| formula | space group | method | remark | enthalpy of mixing ΔH_mix from the P63/m end members Ba3SrTa2O9 and Ca3SrTa2O9 [meV atom⁻¹] |
|---|---|---|---|---|
| Ba5CaSr2Ta4O18 | P-6 | HSE | doubtful: it includes the strain energy of another functional's geometry | 31.18 |
| ordered Ba1.5Ca1.5SrTa2O9 | P-6 | r²SCAN | doubtful: the cell and its end members may not have kept one structure | 33.63 |